DFT results

bond scission of adsorbed Ta(C₂H₅)Cl₄ that gives TaCl₄* and C₂H₅* on the Al-terminated (110) surface of Al₃Ta | rev-vdW-DF2 | Ta–C distance in the transition state, breaking bond: 3.16 Å | ν_imag of the transition state (magnitude, slab frozen): 68 cm^-1 | transition-state net Bader charge of the adsorbate: -2.37 e | ZPE(TS) − ZPE(reactant state): -0.04 eV
the reaction Ta(CH3)2Cl* → Ta(CH3)Cl* + CH3* on Si-terminated TaSi2(10-12) | rev-vdW-DF2 | Ta–C distance in the transition state, breaking bond: 3.70 Å | ν_imag of the transition state (magnitude, slab frozen): 38 cm^-1 | transition-state net Bader charge of the adsorbate: -0.15 e | ZPE(TS) − ZPE(reactant state): -0.02 eV
reaction of adsorbed Ta(CH₃)(NH₂)Cl₂ with adsorbed H to form adsorbed Ta(NH₂)Cl₂ and CH₄ on the N-terminated (10-11) surface of ε-TaN | rev-vdW-DF2 (remark: a lower path, on which other bonds change too, may exist; a much lower path may exist) | Ta–C distance in the transition state, breaking bond: 2.35 Å | C-H separation at the saddle point for the nascent bond: 1.50 Å | ν_imag of the transition state (magnitude, slab frozen): 1034 cm^-1 | transition-state net Bader charge of the adsorbate: -0.36 e | ZPE(TS) − ZPE(reactant state): 0.00 eV